Calculated properties

B2H6 adsorbed on the bare a-InGaZnO4 surface (a = amorphous), coverage 0.86 per nm², intact by HSE06-D3//r2SCAN+rVV10 (remark: not checked against measurements; one small patch, and a learned potential made the glass; at best metastable, as a reacted form is lower in r2SCAN+rVV10) → adsorption energy (negative if bound) -0.75 eV
transition state of the gas-phase abstraction Ru(EtCp)2 + OH → Ru(cyclo[C(CHCH3)CHCHCHCH])(EtCp) + H2O, doublet path by ωB97X-D3(BJ) → length of the breaking C–H bond 1.18 Å, bond order (Mayer) of the C–H bond undergoing cleavage 0.74, r_O–H (forming bond) 1.41 Å, Mayer bond order between the bond-forming O and H atoms 0.29
H at the Σ13 (431)[-111] symmetric tilt grain boundary in fcc Cu, 1.02 solute atoms per nm² by r²SCAN (remark: this method missed its lab check) → ΔE_seg of the lowest-energy segregation site vs. the most stable bulk Cu site (negative = favourable) -0.20 eV
bare C54-TiSi2(001), reaction Mo(cht)(CO)3 → Mo(cht)(CO)2* + CO* (Mo(cht)(CO)3 = tricarbonyl(cycloheptatriene)molybdenum), 1.57 nm² cell, gas at 10 Pa by transition-state theory on optB88-vdW//r2SCAN+rVV10 (remark: r2SCAN+rVV10 missed its lab check on sticking probabilities; a lower, reacted state exists; a structure isn't fully relaxed; includes a rearrangement of the surface; its electronic state is in doubt; other bonds change too; the adsorbed molecule has a nearly broken bond; the slab has a lower form) → Arrhenius activation energy referenced to the adsorbed state at 250 °C 0.27 eV, log10 of the forward rate constant from the adsorbed state (s⁻¹) at 250 °C 10.7, log10 of the one-way (forward) rate per site in s⁻¹ at 250 °C, with no reverse reaction 4.1
In-Ga-Zn oxide (amorphous, 1:1:2 metal atomic ratio), Zn atom (bonded to 5 O; 3.16 Å from the defect) at interstitial H (charge -1; as H on metal; nearest metals In at 1.8 Å, In at 1.9 Å, Zn at 2.2 Å, Zn at 2.9 Å and Zn at 3.2 Å) by HSE06 on r2SCAN geometries (remark: such values missed their lab check; a learned potential made the glass; usually not the lowest form at this charge; includes a lasting rearrangement of the glass) → nuclear quadrupole coupling constant C_Q of ⁶⁷Zn -6.5 MHz
a shorted capacitor of polar (Pca21) Hf0.5Zr0.5O2 (001) between W(110) electrodes, 10 cation planes thick, ordered alloy, bcc W strained to fit the film, abrupt single-domain model, polarization counted from cubic fluorite, at the interface that the polarization points toward by r2SCAN+rVV10 (remark: not checked against measurements) → 2D density of Hf(film)···W(electrode) close contacts 15.1 per nm², minimum d(Hf–W) across the interface (film Hf, electrode W) 2.85 Å, mean contact distance between the film's hafnium and the electrode's tungsten atoms 3.30 Å
gas-phase dissociative ionization e⁻ + Fe(C2Me2)(CO)3 → Fe(C2Me2)(CO)2 + CO⁺ + 2 e⁻, C2Me2: 2-butyne by ωB97M-V//ωB97X-D3(BJ) (remark: not checked against measurements; the double hybrid and the other functionals disagree) → 0 K thermochemical limit for the reaction 15.28 eV
gaseous NbFCl3, name: trichlorofluoroniobium by ωB97X-D3(BJ) → lowest spin population on an individual chlorine atom from Hirshfeld analysis 0.04, maximum Hirshfeld spin population on a single Cl atom 0.07